Simulation summary

Y2Ni12P7 (yttrium nickel phosphide) (space group #174), cell and coordinates from the r²SCAN meta-GGA / LAK / mean Fermi velocity 2.18 ×10⁵ m/s
gas-phase reaction GaCl2I → GaClI + Cl / PBE0-D3(BJ) (remark: not checked against measurements) / bond dissociation enthalpy at 298 K 385.8 kJ/mol / reaction entropy at 298 K and 1 bar 140 J/(mol K)
a free-standing (-111) film of 5 cation layers cut from monoclinic (P21/c) ZrO2, with 1 H2O taken up on each face per 44 Å² cell / r2SCAN+rVV10 (remark: not checked against measurements) / spacing between cation layers 1 and 2 (counted from the surface, mean of both faces) 3.164 Å / spacing between cation layers 2 and 3 (counted from the surface, mean of both faces) 3.168 Å
Kr–Re pair (neutral atoms, isolated), state: lowest found, energy reference: free atoms / scalar-relativistic CCSD(T) (remark: not checked against measurements; lacks spin-orbit coupling, which matters here) / interaction energy (1.8 Å apart) 9.648 eV / interaction energy (2 Å apart) 4.874 eV / interaction energy (2.2 Å apart) 2.603 eV / interaction energy (2.4 Å apart) 1.499 eV / interaction energy (2.6 Å apart) 0.900 eV / interaction energy (2.8 Å apart) 0.540 eV
Co/Si-terminated CoSi(100) with one Si atom 0.6 Å below the surface replaced by Sn, Sn does not stay on-site when relaxed / rev-vdW-DF2 (remark: this method missed its lab check on pure metals) / segregation energy (from the like site 4.4 Å deep, negative if this site is favored) -1.53 eV
amorphous indium zinc oxide with an atomic In:Zn ratio of 1:1, O atom (neighbours Zn at 1.87 Å (which has 4 O), In at 2.08 Å (6 O), In at 2.20 Å (6 O); 2.63 Å from the defect) at an O vacancy (charge +1; the missing O was bonded to 1 In and 3 Zn; nearest metals In at 1.8 Å, Zn at 1.9 Å, Zn at 2.2 Å, Zn at 2.6 Å and Zn at 3.3 Å) / LAK on r2SCAN geometries (remark: not checked against measurements; a learned potential made the glass; it may ionize in a larger cell; this form is never the stable one in HSE06) / isotropic ¹⁷O hyperfine coupling -51.4 MHz / principal ¹⁷O hyperfine value (smallest in size) -41.0 MHz / principal ¹⁷O hyperfine value (middle in size) -41.2 MHz / principal ¹⁷O hyperfine value (largest in size) -72.0 MHz
gaseous TiMeF, name: fluoro(methyl)titanium / binary-encounter-Bethe (BEB) theory on Hartree-Fock orbitals with an ωB97M-V threshold (remark: not checked against measurements; Hartree-Fock's electronic state may differ from DFT's) / total electron-impact ionization cross section at 8 eV 0.0661 Å² / total electron-impact ionization cross section at 10 eV 0.291 Å² / total electron-impact ionization cross section at 12 eV 0.656 Å² / total electron-impact ionization cross section at 15 eV 1.35 Å² / total electron-impact ionization cross section at 20 eV 3.00 Å² / total electron-impact ionization cross section at 30 eV 5.30 Å²
Cl2 adsorbed on hydroxylated α-Al2O3(0001), with 15.3 bridging OH per nm², coverage 0.73 per nm², intact / ωB97M-V//r2SCAN+rVV10 (remark: not checked against measurements) / adsorption energy (negative if bound) -0.37 eV
amorphous In-Ga-Zn oxide (In:Ga:Zn = 4:1:1), O atom (bonded to 1 In and 3 Zn; 3.38 Å from the defect) at an O vacancy holding one H (charge -1; as H on metal; the missing O was bonded to 1 In and 2 Ga; nearest metals Zn at 1.7 Å, In at 1.8 Å, In at 2.3 Å, In at 2.4 Å and Ga at 3.5 Å) / DFT (r2SCAN) (remark: such values missed their lab check; a learned potential made the glass; metals trap two of the electrons, and in HSE06 such forms are almost never as stable as charge +1) / quadrupole coupling C_Q of ¹⁷O 1.21 MHz / field-gradient asymmetry η 0.86
α-cristobalite SiO2 (101) with silanol number α_OH = 4.9 nm⁻² (single silanols), C atom (in C7H13HfN2; bonded to 3 H and N; one of 2 alike) of the adsorbed product of the step O-Hf(C5H5)(NMe2)2* + NH3 → O-Hf(C5H5)(NH2)(NMe2)* + HNMe2 (earlier: HfCp(NMe2)3 binds at O-H and loses NMe2 as HNMe2), surface concentration Γ = 0.61 nm⁻² / HSE06 ΔSCF on r2SCAN+rVV10 geometries (remark: not checked against measurements; the product may have lower forms) / core-level C 1s binding-energy shift (relative to C bonded to 3 H and N in gaseous HfCp(NMe2)3) 0.45 eV
the aqueous cleavage of the Si-O bond of Si(C3H7)(OH)2-OSiH3 (a cluster model of a low-k film or a silane's monolayer) by OH⁻, 3 further explicit waters, etchant at 1 mol/L, associative path / PBE0-D3(BJ)/SMD//B3LYP-D4 (remark: this method missed its lab check) / Gibbs energy barrier at 25 °C (largest rise from the reactants or any minimum reached first) 66.9 kJ/mol / log10 of the Eyring rate per bond in s⁻¹ (25 °C, 1 mol/L of etchant) 1.1
OSG network (SiCOH) of composition Si32C16O48H32 whose bridging units are 25% CH2, reaction Si-O + H2O → Si-OH + H-O of one molecule with one Si-O bond, in the final state after cleaving one typical 1.63 Å bond of a 145° Si–O–Si bridge, attacked Si center with 2 O and 2 C ligands, leaving O linked to 2 Si / r2SCAN+rVV10 (remark: the glass is a bond-switching model) / distance from the attacked Si to the leaving O 3.07 Å / distance from the attacked Si to the molecule's O 1.63 Å / distance from the molecule's O to the transferred H 2.68 Å / distance from the leaving O to the transferred H 0.98 Å
baddeleyite-type hafnia, N_i-Si_Hf, defect charge 0, electron spin 1/2, point symmetry ~C1 / DD-PBE0 on HSE06 geometries (remark: this charge is never the stable one) / net spin on all the Hf atoms 0.02 electrons / net spin on all the N atoms 0.71 electrons / net spin on all the O atoms 0.26 electrons / net spin on all the Si atoms 0.00 electrons
Tc–Lu pair (neutral atoms, isolated), lowest-energy electronic solution found, classical scattering integral over the repulsive part of the pair potential, Tc impact on Lu at rest, energy as E_lab / scalar-relativistic r2SCAN (remark: not checked against measurements) / nuclear stopping cross section (at 156 eV) 329 eV Å² / nuclear stopping cross section (at 468 eV) 669 eV Å² / nuclear stopping cross section (at 1560 eV) 1330 eV Å² / nuclear stopping cross section (at 4679 eV) 2260 eV Å²
gaseous Mn(iPr-amd), name: (N,N'-diisopropylacetamidinato)manganese / ωB97M-V//ωB97X-D3(BJ) / ground-state spin multiplicity 7
Mo(NH2)Cl adsorbed on Mo/N-terminated β-Mo2N(001) / optB88-vdW//rev-vdW-DF2 (remark: the same calculation in rev-vdW-DF2 missed its lab check; the program warned about an electronic state) / formation energy (against Mo(s), HCl(g), NH3(g) and H2(g)) -2.30 eV
amorphous gallium zinc oxide with an atomic Ga:Zn ratio of 1:5, O atom (neighbours Ga at 1.84 Å (which has 3 O), Zn at 1.98 Å (4 O), Zn at 2.01 Å (4 O), Zn at 2.26 Å (5 O); 2.86 Å from the defect) at an O vacancy (charge 0; the missing O was bonded to 2 Ga and 1 Zn; nearest metals Ga at 1.4 Å, Ga at 1.6 Å, Zn at 1.7 Å, Zn at 3.3 Å and Zn at 3.4 Å) / r2SCAN ΔSCF (remark: not checked against measurements; a learned potential made the glass) / core-level O 1s binding-energy shift (relative to its element's mean in the defect-free film) -0.22 eV
HCl* → Cl* + H* on O-precovered Ir(111) (5.8 O/nm²), slab area 1.03 × 10⁻¹⁴ cm² per cell / rev-vdW-DF2 (remark: not checked against measurements; an adsorbed state may be short-lived) / reaction energy (each species adsorbed separately) -0.67 eV
molybdenum disilicide (MoSi2) (space group #139), C11b-type, stress-relaxed [100] tensile test, constant hydrostatic P = 4 GPa, stress and strain referenced to the unstretched crystal at P / DFT (r2SCAN) (remark: past the first instability in r2SCAN) / distance between the Si-Si neighbours that the load stretches most (at 15% tensile strain) 2.731 Å / distance between the Si-Si neighbours that the load stretches most (at 16.2% tensile strain) 2.741 Å / distance between the Si-Si neighbours that the load stretches most (at 17.5% tensile strain) 2.751 Å / distance between the Si-Si neighbours that the load stretches most (at 20% tensile strain) 2.766 Å
zinc oxide (ZnO), V_Zn-F_O, charge +1, spin 1, about Cs symmetry, nucleus: F with 3 Zn at 2.05 to 2.06 Å, part of the defect, 3.61 Å from the atom with the most spin / hybrid DFT (HSE06) / net spin on the atom (in its Voronoi cell) 0.001 electrons / net p spin on the atom (in its PAW sphere) 0.001 electrons
In-Ga-Zn oxide (amorphous, 4:2:3 metal atomic ratio), O atom (bonded to 3 In; 2.68 Å from the defect) at interstitial H (charge -1; as H on metal; nearest metals Zn at 1.6 Å, Zn at 2.0 Å, Ga at 2.5 Å, In at 3.2 Å and In at 3.2 Å) / DFT (r2SCAN) (remark: not checked against measurements; a learned potential made the glass; usually not the lowest form at this charge; without the cell's charged background, about 0.2 eV higher per unit of positive charge; with the core hole its sign may differ) / initial-state O 1s binding-energy shift (relative to its element's mean in the defect-free film) -0.12 eV / initial-state O 1s binding-energy shift (relative to the same atom without the defect) -0.04 eV
bare TiN(100) slab, reaction Mo(PhEt)2 → C16H19Mo* + H* (by C-H scission, on the surface's metal atoms; Mo(PhEt)2 = bis(ethylbenzene)molybdenum) at a full inhibitor layer of butylphosphonic acid (bound by BuPO3H2 → PC4H10O3* + ½ H2; 5.6 per nm²), less one molecule per cell,, 1.78 nm² of surface per supercell / rev-vdW-DF2//r2SCAN+rVV10 (remark: not checked against measurements; from a constrained structure, not a true saddle; its electronic state is in doubt) / activation barrier (from the adsorbed state) 3.67 eV
O_i in a supercell of amorphous ZrO2 between TiN(001) electrode slabs, located in the electrode at a distance of 3.2 Å from interface #1, areal concentration 8.6×10¹³ cm⁻² / LAK (remark: one site in one model; the oxide holds a little charge at the Fermi level; only its sign was checked against measurements) / shift of the electron barrier (positive if the effective work function rises) -0.03 eV
solid Ni(C12H28NP2STe)2 (C12H28NP2STe has SMILES CC(C)P(=S)(N=P([Te-])(C(C)C)C(C)C)C(C)C), molecular crystal, sp. gr. P-1, Z(primitive) = 1 / rev-vdW-DF2 (remark: this method missed its lab check on differences between like compounds; this functional's sublimation energies depend on the pseudopotentials) / static sublimation energy (no vibrations) 228.6 kJ/mol / sublimation enthalpy at 298 K 225.8 kJ/mol / energy to separate the crystal into unrelaxed molecules 241.1 kJ/mol / energy change of a free molecule on relaxing from its shape in the crystal -12.5 kJ/mol